Calculated properties

With r²SCAN+rVV10, we obtain for BaAuAl [P6_3/mmc] a calculated band gap of 0.0 eV.